Simulation summary

Formula  Symmetry  System  Method  Theoretical energy gap [eV]  observed
Zn3S2Se  R3m, no. 160  -  PBE0  3.42  -
Li3Sb  Fm-3m, no. 225  +2% (001) biaxial strain  PBE0  1.61  unstrained Li3Sb (β, Fm-3m): band gap = 1.25 eV
Rb2TlPO4  Imm2, no. 44  in the K2TlPO4 lattice  evGW@r2SCAN  6.53  -
SbP3O4F4  P1, no. 1  in the AsP3O4F4 lattice  DFT-LDA  3.33  -